DFT results

r2SCAN+rVV10 gives protactinium telluride (PaTe5) [No. 63] a crystal density of 6.51 g/cm^3, an energy relative to the most stable decomposition products of 70 meV/atom, a cohesion energy of 3.70 eV/atom and a DOS at the Fermi level of 0.55 per eV per atom.
r2SCAN+rVV10 predicts that radium copper tin telluride (RaCu2SnTe4) [No. 152] has a crystal density of 6.25 g/cm^3, an energy relative to the most stable decomposition products of 34 meV/atom and a cohesion energy of 3.52 eV/atom.